Computed values

Formula, System, Method, Remark, avg. bond length of surface N (CN = 5) [Å], Average Bader charge on surface N atoms bonded to 5 cations [e], Mean metal–ligand bond length of surface NH₂ species attached to 1 metal centre [Å], Average Bader charge on surface NH₂ species coordinated to 1 metal atom [e], Mean metal–ligand bond length of surface NH₃ species attached to 1 metal centre [Å], Average Bader charge on surface NH₃ species coordinated to 1 metal atom [e]
(100) slab in vacuum with 8 cation layers cleaved from bulk rock-salt AlN (space group Fm-3m), "2×2 slab, coverage of 3 H₂O per 32 Å² on each face", r2SCAN+rVV10, not checked against measurements; it may have no barrier to the lower form; only metastable, 1.96, -2.42, 1.88, -0.78, 1.99, -0.01